Computed values

Task: estimate the hybrid DFT (HSE06) result for NbSn2 (space group Fddd).
Answer: density of states within about 0.4 eV of the Fermi level 0.410 states/eV per atom

Q: What does DFT (r2SCAN) give for the (11-20) surface of V2S3 (space group R-3c) (8.4 Å film)?
A: The net moment is 0.8 μB/atom.

Q: What does rev-vdW-DF2 give for a Ca dopant on a Sr site in SrMgInAl2 (space group Imm2) (on 1 of 9 sublattice sites) (remark: doubtful: it includes the strain energy of another functional's geometry)?
A: The substitution energy is 0.3 eV.

Q: What does hybrid DFT (HSE06) give for the (101) surface plane of Co8Al (space group I4/mmm) (9.4 Å slab)?
A: The density of states within about 0.2 eV of the Fermi level is 0.163 states/eV per atom, the spin polarisation near the Fermi level is 58.82 % and the largest spin moment on one atom is 2.208 μB.